BEEF-vdW on rev-vdW-DF2 geometries predicts that an ordered monolayer of the aminosilane C14H16F17NSi (O-H* + R-SiMe2(NMe2) → O-SiMe2R* + HNMe2, R = 1H,1H,2H,2H-perfluorodecyl) on hydroxyl-terminated α-Al2O3(0001) (bridging OH, 15.3 nm⁻²) (remark: not checked against measurements; a small difference, which magnifies errors) has a reaction energy per added molecule (on going from 2.04 to 2.56 per nm², negative if favourable) of -0.5 eV and a reaction energy per added molecule (on going from 2.56 to 3.41 per nm², negative if favourable) of 8.3 eV.
r²SCAN+rVV10 gives an inhibitor layer of benzaldehyde (bound by benzaldehyde + H* → C7H7O*) on amorphous Si3N4 with 4.3 NH2 and 4.3 NH per nm² (1.16 nm² cell) (remark: this method missed its lab check on layers' densities and losses; one patch of a glass that a learned potential made; the slab has a lower form; this layer may not form) a reaction energy per added molecule (from 0 to 0.9 per nm²) of -1.00 eV, a reaction energy per added molecule (from 0.9 to 1.7 per nm²) of -0.92 eV, a reaction energy per added molecule (from 1.7 to 2.6 per nm²) of -0.78 eV, a reaction energy per added molecule (from 2.6 to 3.4 per nm²) of -0.89 eV, a reaction energy per added molecule (from 3.4 to 4.3 per nm²) of -0.84 eV and a reaction energy per added molecule (from 4.3 to 5.2 per nm²) of 0.66 eV.
RPBE//r²SCAN+rVV10 predicts that an inhibitor layer of octylphosphonic acid (bound by OctPO3H2 → PC8H18O3* + ½ H2) on clean Cu(111) (lateral cell area: 1.48 nm²) (remark: r2SCAN+rVV10 missed its lab check on layers' densities and losses) has a reaction energy per added molecule (from 4 to 4.7 per nm²) of 0.54 eV, a reaction energy per added molecule (from 4.7 to 5.4 per nm²) of 3.32 eV and a reaction energy per added molecule (from 5.4 to 6.1 per nm²) of 6.69 eV.
r²SCAN+rVV10 on rev-vdW-DF2 geometries gives an ordered monolayer of the silanetriol C11H26O4Si (O-H* + R-Si(OH)3 → O-Si(OH)2R* + H2O, R = 11-hydroxyundecyl) on (101) surface of α-cristobalite SiO2 with a single-silanol density of 4.9 nm⁻² (remark: not checked against measurements; the silanes aren't cross-linked; a small difference, which magnifies errors) a reaction energy per added molecule (on going from 2.45 to 4.90 per nm², negative if favourable) of -1.8 eV.
rev-vdW-DF2//r²SCAN+rVV10 predicts that an inhibitor layer of phenol (bound by phenol → C6H5O* + ½ H2) on bare Mo(110) (1.54 nm² cell) (remark: r2SCAN+rVV10 missed its lab check on layers' densities and losses; its electronic state is in doubt) has a reaction energy per added molecule (from 2.6 to 3.3 per nm²) of 0.10 eV.
optB88-vdW//r²SCAN+rVV10 predicts that an inhibitor layer of isopropanol (bound by iPrOH → C3H7O* + ½ H2) on TiN(100) (clean surface) (lateral cell area: 1.78 nm²) (remark: r2SCAN+rVV10 missed its lab check on layers' densities and losses; its electronic state is in doubt) has a reaction energy per added molecule (from 0 to 0.6 per nm²) of -1.45 eV, a reaction energy per added molecule (from 0.6 to 1.1 per nm²) of -1.57 eV, a reaction energy per added molecule (from 1.1 to 1.7 per nm²) of -1.63 eV, a reaction energy per added molecule (from 1.7 to 2.2 per nm²) of -1.67 eV, a reaction energy per added molecule (from 2.2 to 2.8 per nm²) of -1.66 eV and a reaction energy per added molecule (from 2.8 to 3.4 per nm²) of -1.66 eV.
rev-vdW-DF2//r²SCAN+rVV10 predicts that an inhibitor layer of butanethiol (bound by BuSH → C4H9S* + ½ H2) on clean Co(0001) (lateral cell area: 1.47 nm²) (remark: r2SCAN+rVV10 missed its lab check on layers' densities and losses) has a reaction energy per added molecule (from 0 to 0.7 per nm²) of -1.96 eV, a reaction energy per added molecule (from 0.7 to 1.4 per nm²) of -1.90 eV, a reaction energy per added molecule (from 1.4 to 2 per nm²) of -1.92 eV, a reaction energy per added molecule (from 2 to 2.7 per nm²) of -1.95 eV, a reaction energy per added molecule (from 2.7 to 3.4 per nm²) of -1.65 eV and a reaction energy per added molecule (from 3.4 to 4.1 per nm²) of -1.79 eV.
optB88-vdW on rev-vdW-DF2 geometries predicts that an ordered monolayer of the carboxylic acid C13H10O2 (R-COOH → RCOO* + ½ H2, R = biphenyl-4-yl) on bare W(110) (remark: not checked against measurements; a small difference, which magnifies errors) has a reaction energy per added molecule (on going from 4.04 to 4.72 per nm², negative if favourable) of -3.6 eV.
optB88-vdW//r²SCAN+rVV10 predicts that an inhibitor layer of butylphosphonic acid (bound by BuPO3H2 + H* → PC4H10O3* + H2) on Si(100)-(2×1) with H-Si-Si-H surface dimers (one H per dimer atom) (lateral cell area: 1.18 nm²) (remark: r2SCAN+rVV10 missed its lab check on layers' densities and losses; this layer may not form) has a reaction energy per added molecule (from 0 to 0.8 per nm²) of -1.35 eV, a reaction energy per added molecule (from 0.8 to 1.7 per nm²) of -1.84 eV, a reaction energy per added molecule (from 1.7 to 2.5 per nm²) of -1.88 eV, a reaction energy per added molecule (from 2.5 to 3.4 per nm²) of -1.82 eV, a reaction energy per added molecule (from 3.4 to 4.2 per nm²) of -2.07 eV and a reaction energy per added molecule (from 4.2 to 5.1 per nm²) of -1.25 eV.
RPBE//r²SCAN+rVV10 gives an inhibitor layer of benzotriazole (bound by benzotriazole → C6H5N3*) on clean Ru(0001) (lateral cell area: 1.57 nm²) (remark: r2SCAN+rVV10 missed its lab check on layers' densities and losses) a reaction energy per added molecule (from 0 to 0.6 per nm²) of -1.59 eV, a reaction energy per added molecule (from 0.6 to 1.3 per nm²) of -1.04 eV, a reaction energy per added molecule (from 1.3 to 1.9 per nm²) of -0.53 eV and a reaction energy per added molecule (from 1.9 to 2.5 per nm²) of -0.56 eV.
rev-vdW-DF2 predicts that an ordered monolayer of the thiol C12H26S (R-SH → RS* + H*, R = dodecyl, H* on a surface anion) on bare anatase TiO2(101) slab (remark: not checked against measurements; a small difference, which magnifies errors; at one density or more, protons moved, so the layer isn't quite the equation's product) has a reaction energy per added molecule (on going from 2.58 to 3.45 per nm², negative if favourable) of -1.5 eV and a reaction energy per added molecule (on going from 3.45 to 5.17 per nm², negative if favourable) of -1.6 eV.
rev-vdW-DF2 gives an ordered monolayer of the phosphonic acid C12H24F3O3P (R-PO(OH)2 → RPO3H* + H*, R = 12,12,12-trifluorododecyl, H* on a surface anion) on pristine (001) facet of monoclinic-phase WO3 (remark: not checked against measurements; a small difference, which magnifies errors; at one density or more, protons moved, so the layer isn't quite the equation's product) a reaction energy per added molecule (on going from 1.84 to 3.69 per nm², negative if favourable) of -2.9 eV.